Computed values

- bilayer of H-WSTe (Te-W-S from the bottom) on H-WSTe (S-W-Te from the bottom) in AbA BaB stacking, sites labeled bottom to top, uppercase for anions and lowercase for cations: optB86b-vdW (remark: not checked against measurements) interlayer shear mode of rigid layers 18.6 cm-1, interlayer breathing mode of rigid layers 26.0 cm-1